DFT results

1. Mo2PrCsO8 (space group #49): r2SCAN n-type DOS effective mass 3.4 mₑ, Nc at 300 K 1.6e+20 cm^-3, splitting between the lowest and second-lowest conduction bands 0.17 eV, valence-band hole effective mass 3.5 mₑ, valence-band density-of-states effective mass 9.9 mₑ, effective valence band density of states (300 K) 7.8e+20 cm^-3
2. C7H6CdN4S2 (space group #14): r²SCAN+rVV10 n-type DOS effective mass 13 mₑ, Nc at 300 K 1.1e+21 cm^-3, splitting between the lowest and second-lowest conduction bands 0.00 eV, valence-band hole effective mass 11 mₑ, valence-band density-of-states effective mass 7.9 mₑ, effective valence band density of states (300 K) 5.6e+20 cm^-3
3. Sn2PbCaCl8 (space group #2): r²SCAN+rVV10 n-type DOS effective mass 2.0 mₑ, Nc at 300 K 7e+19 cm^-3, splitting between the lowest and second-lowest conduction bands 0.14 eV, valence-band hole effective mass 1.6 mₑ, valence-band density-of-states effective mass 3.4 mₑ, effective valence band density of states (300 K) 1.6e+20 cm^-3
4. PaRb4F10 (space group #12): r2SCAN n-type DOS effective mass 11 mₑ, Nc at 300 K 8.7e+20 cm^-3, separation between the lowest conduction band and the next one of the same spin 2.90 eV, exchange splitting between the conduction band minima of the two spin channels 2.99 eV, valence-band hole effective mass 19 mₑ, valence-band density-of-states effective mass 16 mₑ
5. CeOI (space group #129): r²SCAN+rVV10 n-type DOS effective mass 1.9 mₑ, Nc at 300 K 6.5e+19 cm^-3, separation between the lowest conduction band and the next one of the same spin 0.08 eV, exchange splitting between the conduction band minima of the two spin channels 0.58 eV, valence-band hole effective mass 17 mₑ, valence-band density-of-states effective mass 7.8 mₑ
6. CrIn2GeSe6 (space group #15): r²SCAN+rVV10 n-type DOS effective mass 1.9 mₑ, Nc at 300 K 6.6e+19 cm^-3, separation between the lowest conduction band and the next one of the same spin 0.12 eV, valence-band hole effective mass 2.1 mₑ, valence-band density-of-states effective mass 2.5 mₑ, effective valence band density of states (300 K) 9.9e+19 cm^-3
7. InZnTlBr4 (space group #11): r²SCAN+rVV10 n-type DOS effective mass 0.86 mₑ, Nc at 300 K 2e+19 cm^-3, splitting between the lowest and second-lowest conduction bands 0.17 eV, valence-band hole effective mass 1.2 mₑ, valence-band density-of-states effective mass 2.0 mₑ, effective valence band density of states (300 K) 7.2e+19 cm^-3
8. alpha-Sn2Hg3K2S8: r²SCAN+rVV10 n-type DOS effective mass 0.38 mₑ, Nc at 300 K 5.9e+18 cm^-3, splitting between the lowest and second-lowest conduction bands 0.52 eV, valence-band hole effective mass 0.97 mₑ, valence-band density-of-states effective mass 0.92 mₑ, effective valence band density of states (300 K) 2.2e+19 cm^-3
9. C15H18ClNO2 (space group #2): r²SCAN+rVV10 n-type DOS effective mass 7.4 mₑ, Nc at 300 K 5e+20 cm^-3, splitting between the lowest and second-lowest conduction bands 0.00 eV, valence-band hole effective mass 18 mₑ, valence-band density-of-states effective mass 13 mₑ, effective valence band density of states (300 K) 1.2e+21 cm^-3
10. GaSrCsSe3 (space group #63): r²SCAN+rVV10 n-type DOS effective mass 0.39 mₑ, Nc at 300 K 6.2e+18 cm^-3, splitting between the lowest and second-lowest conduction bands 0.48 eV, valence-band hole effective mass 1.1 mₑ, valence-band density-of-states effective mass 2.9 mₑ, effective valence band density of states (300 K) 1.2e+20 cm^-3
11. K3HTe (space group #221): r²SCAN+rVV10 n-type DOS effective mass 1.0 mₑ, Nc at 300 K 2.6e+19 cm^-3, splitting between the lowest and second-lowest conduction bands 0.00 eV, valence-band hole effective mass 1.4 mₑ, valence-band density-of-states effective mass 4.6 mₑ, effective valence band density of states (300 K) 2.4e+20 cm^-3
12. HgCaTl2F6 (space group #2): r2SCAN n-type DOS effective mass 0.86 mₑ, Nc at 300 K 2e+19 cm^-3, splitting between the lowest and second-lowest conduction bands 1.75 eV, valence-band hole effective mass 3.1 mₑ, valence-band density-of-states effective mass 3.4 mₑ, effective valence band density of states (300 K) 1.6e+20 cm^-3